Simulation summary

Ru(Me-amd)2(CO)2 adsorbed on Ru(0001) precovered with 23.9 B per nm², 1.59 nm² cell, Me-amd: N,N'-dimethylacetamidinate; optB88-vdW//rev-vdW-DF2 (remark: the same calculation in rev-vdW-DF2 missed its lab check on clean surfaces; the surface itself rearranges; the search may have missed a lower arrangement of the layer); adsorption energy E_ads (negative = bound) -2.93 eV
NF3 on Si0.5Ge0.5(100) whose Si–Ge dimers carry OH on Si and H on Ge, alternating sides along the row, coverage 0.82 per nm², intact; HSE06-D3//r2SCAN+rVV10 (remark: not checked against measurements; one random arrangement of the alloy; at best metastable, as a reacted form is lower in r2SCAN+rVV10); adsorption energy (negative if bound) -0.13 eV
Si2Cl6 adsorbed on Si-terminated Mo3Si(110) precovered with 3.0 PF3 per nm², 1.35 nm² cell; RPBE//rev-vdW-DF2 (remark: the same calculation in rev-vdW-DF2 missed its lab check on clean surfaces); adsorption energy E_ads (negative = bound) 0.65 eV
atomic F adsorbed on Si-terminated C54-TiSi2(111) precovered with 15.4 F per nm², 1.36 nm² cell; optB88-vdW//rev-vdW-DF2 (remark: the same calculation in rev-vdW-DF2 missed its lab check on clean surfaces; the surface itself rearranges; the layer rearranges into a lower form than its reference; an adsorbed state may be short-lived; the layer has a lower arrangement that the search missed; may include a further rebuilding of the surface); adsorption energy E_ads (negative = bound) -5.20 eV
SiI2 adsorbed on Si-terminated TaSi2(10-12) precovered with 15.7 Si per nm², 1.53 nm² cell; optB88-vdW//rev-vdW-DF2 (remark: the same calculation in rev-vdW-DF2 missed its lab check on clean surfaces; the surface itself rearranges; the layer rearranges into a lower form than its reference; the layer is metastable); adsorption energy E_ads (negative = bound) -2.41 eV
Ir(hfac)(CO)2 adsorbed on Ir(111) precovered with 11.2 Al per nm², 1.61 nm² cell, hfac: hexafluoroacetylacetonate; optB88-vdW//rev-vdW-DF2 (remark: the same calculation in rev-vdW-DF2 missed its lab check on clean surfaces; the surface itself rearranges; it may split as it lands; the search may have missed a lower arrangement of the layer); adsorption energy E_ads (negative = bound) -5.96 eV
CoCp2 adsorbed on bare RuAl(110), coverage 1.00 per nm², intact; rev-vdW-DF2 (remark: the same calculation in r2SCAN+rVV10 missed its lab check; partly dissociated, with a bond stretched by over 18%; at best metastable, as a reacted form is lower in r2SCAN+rVV10); adsorption energy (negative if bound) -2.52 eV
hexamethyldisilazane (HMDS) adsorbed on the bare Pd(111) surface, coverage 0.95 per nm², intact; r2SCAN+rVV10 (remark: this method missed its lab check); adsorption energy (negative if bound) -1.26 eV
HBr adsorbate on zinc-blende ZnS(110) carrying one H2S per outermost Zn, a third of them dissociated (SH + H), coverage 0.82 per nm², intact; RPBE-D3//r2SCAN+rVV10 (remark: not checked against measurements; at best metastable, as a reacted form is lower in r2SCAN+rVV10); adsorption energy (negative if bound) -0.37 eV
Si-precovered Mo(110) slab (11.4 Si atoms/nm²) with adsorbed Mo(acac)3, 1.75 nm² cell, acac: acetylacetonate; rev-vdW-DF2 (remark: this method missed its lab check on clean surfaces); adsorption energy E_ads (negative = bound) -1.66 eV
CO on Si-terminated NiSi2(111) with 15.6 Ni atoms per nm² preadsorbed, 1.15 nm² cell; r2SCAN+rVV10//rev-vdW-DF2 (remark: the same calculation in rev-vdW-DF2 missed its lab check on clean surfaces); adsorption energy E_ads (negative = bound) -1.84 eV; adsorption energy relative to that on the clean surface (positive = destabilized) -1.53 eV
Ni(PF3)4 adsorbed on Al/Ni-terminated NiAl(110) precovered with 1.8 PF3 per nm², 1.64 nm² cell; optB88-vdW//rev-vdW-DF2 (remark: the same calculation in rev-vdW-DF2 missed its lab check on clean surfaces); adsorption energy E_ads (negative = bound) -0.82 eV; adsorption energy relative to that on the clean surface (positive = destabilized) -0.19 eV